Computed values

At the DFT (r2SCAN) level, α-magnesium sulfate (-1% biaxial strain in the (001) plane) shows an average electron effective mass of 0.49 mₑ.
At the optB86b-vdW+U level, HfGe3O8 (#12) shows an average electron effective mass of 0.27 mₑ.
According to DFT-PBEsol, cadmium sulphide (CdS) (#36) has an average electron effective mass of 0.12 mₑ. Experiment gives CdS (phase not stated) an electron mass of 0.21 m_e (averaged effective mass).
According to SCAN, CrI2 (P21) (+3% biaxial strain in the (010) plane) (remark: doubtful) has an average electron effective mass of 1.36 mₑ.
At the GFN1-xTB (tight binding) level, ordered W0.75Mo0.25Se2 (#187) (+2% uniaxial strain along [11-20]) shows an average electron effective mass of 1.04 mₑ.
At the LAK level, Sr2TiHfO6 (#87) (remark: doubtful) shows an average electron effective mass of 0.88 mₑ.
According to DFT-PBEsol, InGa3Al2N6 (#8) (+3% biaxial strain in the (010) plane, other dimensions held) has an average electron effective mass of 0.16 mₑ.
According to DFT-PBEsol, LiBiO3 (R-3) has an average electron effective mass of 0.35 mₑ.
At the DFT-PBE level, Pb2CdAs2 (Cmc21) (+4.5% shear strain between [100] and [001]) (remark: doubtful) shows an average electron effective mass of 0.35 mₑ.
According to mBJ, lanthanum lutetium oxide (LaLuO3) (#167) (at 16 GPa) (remark: doubtful) has an average electron effective mass of 2.46 mₑ.
At the DFT-PBEsol level, ordered In0.4Al0.6As (#160) shows an average electron effective mass of 0.06 mₑ.
According to r2SCAN+D4, actinium iodide (AcI3) (#176) has an average electron effective mass of 0.66 mₑ.
At the LDA (VWN) level, α-CsPbI3 (Pm-3m) shows an average electron effective mass of 0.16 mₑ.
According to DFT-PBEsol, SrPbZr2O6 (#25) (-1.6% biaxial strain in the (010) plane) (remark: doubtful) has an average electron effective mass of 1.22 mₑ.
At the DFT-PBE level, Ta3VO10 (Pm) (remark: doubtful) shows an average electron effective mass of 1.53 mₑ.
At the DFT-PBE level, ordered Cs0.5Rb0.5F (#123) shows an average electron effective mass of 0.46 mₑ.
According to DFT (r2SCAN), CdHgZn2S4 (#8) (-1.2% biaxial strain in the (010) plane) has an average electron effective mass of 0.15 mₑ.
At the DFT-PBE level, SiC7 (#215) shows an average electron effective mass of 0.42 mₑ.
According to SCAN, HfSn3O8 (#111) (at 4 GPa) has an average electron effective mass of 0.26 mₑ.
According to DFT (LDA), Mo4SSe7 (P3m1) (-1.5% biaxial strain in the (0001) plane, other dimensions held) has an average electron effective mass of 0.52 mₑ.
At the DFT-PBE level, TaNbO5 (#11) (+3.38% shear strain between [100] and [010]) shows an average electron effective mass of 0.58 mₑ.
According to DFT-PBEsol, GaGeInO4 (#160) has an average electron effective mass of 0.26 mₑ.
At the DFT-PBEsol level, a sheet of NaSbSeTe (remark: doubtful) shows an average electron effective mass of 0.10 mₑ.
According to DFT-PBEsol, Ca6As2Cl3Br3 (#47) has an average electron effective mass of 0.38 mₑ.